First-principles data

formation of solid rhodium from RhF6(g) and 3/2 Al(CH3)3(g) with evolution of 3/4 Al(CH3)2F(g), 3/4 AlF3(g) and 3 CH3F(g)
functional: ωB97M(2) with measured sublimation enthalpies
remark: the same calculation in ωB97M-V missed its lab check
ΔH_298K for the reaction: -12.00 eV

WBr5(g) + 5 Zn(C2H5)2(g) -> W(s) + 5 Zn(C2H5)Br(g) + 5 C2H4(g) + 5/2 H2(g)
functional: ωB97M(2) with measured sublimation enthalpies
remark: the same calculation in ωB97M-V missed its lab check
ΔH_298K for the reaction: -1.32 eV

reaction Ni(dmap)2(g) + Si2H6(g) → Ni(s) + 2 SiH3OCH(CH2N(CH3)2)(CH3)(g), dmap: 1-dimethylamino-2-propoxide
functional: ωB97M-V with measured sublimation enthalpies
remark: this method missed its lab check
ΔH_298K for the reaction: -2.61 eV

reaction Sc(Me-amd)Cp2(g) + 3 AlH3(N(CH3)3)(g) → Al3Sc(s) + 30/11 CpH(g) + 24/11 N(CH3)3(g) + 31/11 HCN(g) + 89/11 H2(g), Me-amd: N,N'-dimethylacetamidinate
functional: CCSD(T) with measured sublimation enthalpies and rev-vdW-DF2's formation energy of the solid
ΔH_298K for the reaction: 7.96 eV

Ni(CO)4(g) + 9 AlH(CH3)2(g) → NiAl3(s) + 6 Al(CH3)3(g) + 4 CO(g) + 9/2 H2(g)
functional: ωB97M(2) with measured sublimation enthalpies and rev-vdW-DF2's formation energy of the solid
remark: the same calculation in ωB97M-V missed its lab check
ΔH_298K for the reaction: -1.35 eV

reaction MoF5(g) + 13 SiHCl3(g) → MoSi2(s) + 27/4 SiCl4(g) + 4 SiCl3F(g) + 1/4 SiF4(g) + 13/2 H2(g)
functional: ωB97M(2) with measured sublimation enthalpies and rev-vdW-DF2's formation energy of the solid
remark: the same calculation in ωB97M-V missed its lab check
ΔH_298K for the reaction: -8.36 eV

reaction Co(CH2CHCH2)(CO)3(g) + 1/2 CH3CH(CH3)OH(g) → Co(s) + 1/2 CH3C(CH3)O(g) + 3/2 CH2CCH2(g) + 3/2 CO2(g)
functional: ωB97M(2) with measured sublimation enthalpies
remark: the same calculation in ωB97M-V missed its lab check
ΔH_298K for the reaction: 3.74 eV

the reaction Cu(hfac)(vtms)(g) + 2 Al(C2H5)3(g) → CuAl(s) + Al(C2H5)2(hfac)(g) + vtms(g) + 2 C2H4(g) + 2 C2H6(g), hfac: hexafluoroacetylacetonate, vtms: vinyltrimethylsilane, SiC5H12
functional: CCSD(T) with measured sublimation enthalpies and rev-vdW-DF2's formation energy of the solid
ΔH_298K for the reaction: -1.97 eV